First-principles data

[r²SCAN+D4] cubic IrSbTe [P213]: bulk modulus = 138 GPa
[r2SCAN] tetragonal CaAg4Al2 [I4/mmm]: bulk modulus = 87 GPa
[r2SCAN] cubic Mo6ZnSi [Pm-3]: bulk modulus = 252 GPa
[r2SCAN] monoclinic Mg2SbN3 [C2/m]: bulk modulus = 168 GPa